Simulation summary

Calculations on Si_2O≡Si dangling bond near the Si(001)/SiO2 interface (1.2 Å into the Si from interface 1, total charge 0, reaction: Si• + NH3 → Si-NH2 + H) with HISS (remark: one path at one site in one model; the released atom ends up bonded, not free; an end point may not be fully relaxed; more than one step, with one saddle converged; not checked against measurements) yield a forward activation energy of 0.39 eV.